amorphous oxide with a metal composition of In:Ga:Zn = 2:1:3, nearest metal to an H on metal at an O vacancy holding one H (charge -1; with two electrons trapped on metals) / r2SCAN ΔSCF (remark: not checked against measurements; a learned potential made the glass; without the cell's charged background, about 0.2 eV higher per unit of positive charge; most sites may ionize in a larger cell; some sites aren't minima in HSE06; some sites include a lasting rearrangement of the glass; most sites are probably less stable than at charge +1) / core-level Zn 2p binding-energy shift (relative to its element's mean in the defect-free film, mean over the 3 sites where it's bonded to 4 O and 1 H): -0.03 eV
amorphous indium-zinc oxide (1:5 In:Zn), Zn atom (neighbours O at 1.94, 1.97 and 2.01 Å; H at 1.63 Å; nearest metal Zn at 2.86 Å; 1.63 Å from the defect) at an O vacancy holding two H (charge 0; as two H on metals; the missing O was bonded to 2 In and 2 Zn; nearest metals Zn at 2.1 Å, Zn at 2.1 Å, In at 2.2 Å, In at 2.8 Å and Zn at 3.2 Å) / LAK ΔSCF on r2SCAN geometries (remark: not checked against measurements; a learned potential made the glass) / core-level Zn 2p binding-energy shift (relative to its element's mean in the defect-free film): 0.02 eV
amorphous In-Zn oxide (In:Zn = 1:2), Zn atom (with a share of the trapped electrons; neighbours O at 1.96, 2.02 and 2.06 Å; nearest metal Zn at 2.46 Å; 1.78 Å from the defect) at an O vacancy holding one H (charge -1; as H on metal; the missing O was bonded to 5 Zn; nearest metals Zn at 1.8 Å, Zn at 1.9 Å, Zn at 2.1 Å, Zn at 2.2 Å and Zn at 2.3 Å) / LAK ΔSCF on r2SCAN geometries (remark: not checked against measurements; a learned potential made the glass; it may ionize in a larger cell; metals trap two of the electrons, and in HSE06 such forms are almost never as stable as charge +1; without the cell's charged background, about 0.2 eV higher per unit of positive charge) / core-level Zn 2p binding-energy shift (relative to its element's mean in the defect-free film): -0.25 eV